Computed values

crystal	space group	case	functional	remark	result
ZrRu2Ge2	I4/mmm	-	GGA-PBEsol	-	average DOS within approximately ±0.4 eV of the Fermi level 0.512 states/eV per atom; shear modulus (VRH average) 57.25 GPa; modulus of elasticity (Hill average) 155.6 GPa; stiffness matrix element C11 242.4 GPa; stiffness matrix element C12 146.5 GPa; stiffness matrix element C13 149.1 GPa
LiSmTeSe	R3m	1 + 1 superlattice	MVS	-	computed bandgap energy 0.0 eV
Lu2TaNbO8	P-1	2 + 2 superlattice	SevenNet-l3i5+D3(BJ) (machine-learned potential)	-	K0 161 GPa
CuAl2-type Ta2Ni	I4/mcm	-	SCAN+rVV10	-	formation energy -0.3 eV per atom
V2Cu2AlIn	P4/nmm	2 + 2 superlattice	GGA-PBEsol	-	cell volume per atom 14 Å3/atom
Co6NiPt	P4/mmm	1 + 1 superlattice	EAM (force field)	-	stiffness matrix element C44 100.3 GPa; ν_VRH 0.352; longitudinal acoustic velocity (polycrystalline average) 4.881 km s⁻¹; vt (polycrystal) 2.330 km s⁻¹; Debye temperature derived from elastic moduli 345.1 K
Ti2I5Br	Amm2	-	PBEsol+DMFT	-	computed bandgap energy 0.0 eV
Sc2NiRuGa2	Pmma	2 + 2 superlattice	r²SCAN	-	average DOS within approximately ±0.4 eV of the Fermi level 0.723 states/eV per atom
chalcopyrite magnesium germanium arsenide	-	-	GGA-PBEsol	-	hole conductivity effective mass (directional harmonic mean) 0.133 mₑ
FeCo2Zn	Fm-3m	-	LDA	-	magnetic moment per atom 1.1 μ_B/atom
OsCoSn4	I422	-	PBEsol+DMFT	-	largest screened d-shell local moment in the paramagnetic phase 0.292 μB; largest instantaneous d-electron local moment 1.403 μB; m*/m_band 1.272
GdYRu2Pd2	Imm2	1 + 1 superlattice	PET-OMat-S (machine-learned potential)	-	cell volume per atom 19 Å3/atom
BaSrFe2Co2P4	C222	1 + 1 superlattice	SOGGA	-	average DOS within approximately ±0.4 eV of the Fermi level 0.500 states/eV per atom
zircon-type LuCrO4	-	-	HSE	-	highest spin magnetic moment among all atomic sites 0.999 μB
Sr4CuAuBi2	P4/mmm	1 + 1 superlattice	PET-MAD-S 1.6+D3(BJ) (machine-learned potential)	-	shear modulus (VRH average) 16.63 GPa; modulus of elasticity (Hill average) 42.83 GPa; ν_VRH 0.288; longitudinal acoustic velocity (polycrystalline average) 2.840 km s⁻¹; vt (polycrystal) 1.549 km s⁻¹; Debye temperature derived from elastic moduli 164.1 K
PdRhAl4	P4/mmm	1 + 1 superlattice	HSE	doubtful: it includes the strain energy of another functional's geometry	formation energy -0.8 eV per atom
Ta3Ti3WIr5	Cmmm	2 + 2 superlattice	r²SCAN+SOC	-	average DOS within approximately ±0.4 eV of the Fermi level 0.683 states/eV per atom
V2Ru3Ir3	R-3m	2 + 2 superlattice	HSE	-	cell volume per atom 13 Å3/atom
Hf2Zr2S7Te	Cm	-	rev-vdW-DF2	-	average DOS within approximately ±0.4 eV of the Fermi level 0.176 states/eV per atom
Fe2PtPdGe2	P4mm	-	rSCAN	-	average DOS within approximately ±0.4 eV of the Fermi level 0.590 states/eV per atom; spin polarization ratio near the Fermi energy -61.02 %; highest spin magnetic moment among all atomic sites 2.294 μB
Zr2Sn2S5Se2Te	P3m1	2 + 2 superlattice	vdW-DF-cx	-	computed bandgap energy 0.0 eV
BaSrCuO3	Pmmn	2 + 2 superlattice	r²SCAN	-	cell volume per atom 16 Å3/atom
Pd2In3Ga	Pn-3m	-	PET-MAD-S 1.6 (machine-learned potential)	-	ν_VRH 0.411; longitudinal acoustic velocity (polycrystalline average) 3.669 km s⁻¹; vt (polycrystal) 1.429 km s⁻¹; Debye temperature derived from elastic moduli 175.1 K
Y2SiGe	Amm2	1 + 1 superlattice	r²SCAN	-	cell volume per atom 22 Å3/atom